We ran GLLB-SC on Cl6 Ga1 Y1 [R-3] (on the lattice of BiGaCl6) and found that its hole conductivity effective mass (directional harmonic mean) is 2.801 m₀.

When Na1 S1 [Cmce] is calculated with DFT-PBEsol (remark: doubtful: it relaxed to a cell whose proportions differ from the given one's by over 8%), the hole conductivity effective mass (directional harmonic mean) is 1.399 m₀.

We ran TM on C1 S2 [P4_2/mnm] (at 0.5 GPa) (remark: doubtful) and found that its hole conductivity effective mass (directional harmonic mean) is 1.046 m₀.

We ran MVS on cubic ScPb2TaO6 [Fm-3m] (at 3 GPa) and found that its hole conductivity effective mass (directional harmonic mean) is 0.457 m₀.

When Al1 Cd1 In1 S2 Te2 [C2] is calculated with PBEsol+D3(BJ), the hole conductivity effective mass (directional harmonic mean) is 0.269 m₀.

We ran DFT (r2SCAN) on Cd6 Mg1 Te7 [R3m] and found that its hole conductivity effective mass (directional harmonic mean) is 0.268 m₀.

We ran DFT (LDA) on As2 K1 Mg4 P1 [P4/mmm] (at 3 GPa) (remark: doubtful) and found that its hole conductivity effective mass (directional harmonic mean) is 0.553 m₀.

When Cd1 Mg4 Se8 Zn3 [C2] (+4.5% uniaxial strain along [001]) is calculated with DFT (r2SCAN), the hole conductivity effective mass (directional harmonic mean) is 0.436 m₀, the strain energy per atom is 8.172 meV per atom and the uniaxial stress σ (positive in tension) is 2.325 GPa.

When SrTiO3 [I4/m] is calculated with DFT-PBEsol, the hole conductivity effective mass (directional harmonic mean) is 2.224 m₀.

When h-BN (-3% biaxial strain in the (0001) plane) is calculated with r²SCAN+rVV10 (remark: doubtful), the hole conductivity effective mass (directional harmonic mean) is 0.974 m₀.

When C14H4S12 [P2_1] is calculated with mTASK, the hole conductivity effective mass (directional harmonic mean) is 1.384 m₀.

When CsNa2VO4 [I-42m] is calculated with hybrid DFT (HSE06) (remark: doubtful), the hole conductivity effective mass (directional harmonic mean) is 2.149 m₀.

We ran DFT-PBEsol on In2HfBr2I4 [C2/m] and found that its hole conductivity effective mass (directional harmonic mean) is 0.594 m₀.

We ran HSE06+D3(BJ) on C5H5Cl3Ti [P2_1/m] (at 1.5 GPa) (remark: doubtful) and found that its hole conductivity effective mass (directional harmonic mean) is 3.346 m₀.

When a 2D form of Sb1 Sc1 Se3 (-0.8% biaxial strain in its plane) is calculated with DFT-PBEsol, the hole conductivity effective mass (directional harmonic mean) is 0.374 m₀, the strain energy per atom is 1.242 meV per atom and the average in-plane stress σ_2D (+ tensile, − compressive) is -0.817 N/m.

When Sn1 Sr2 Te3 [P-3m1] is calculated with DFT (LDA), the hole conductivity effective mass (directional harmonic mean) is 0.418 m₀.